PET-MAD-S 1.6 (machine-learned potential) predicts that MgZn2S2Se [P3m1] has a VRH shear modulus G of 27.11 GPa, a VRH Young's modulus of 71.28 GPa, an elastic stiffness constant C11 of 108.5 GPa, an elastic stiffness constant C12 of 44.79 GPa, an elastic stiffness constant C13 of 38.30 GPa and an elastic stiffness constant C33 of 117.2 GPa.

PET-OMat-S (machine-learned potential) gives RuNiCo [Imm2] a formation enthalpy of 0.1 eV atom⁻¹.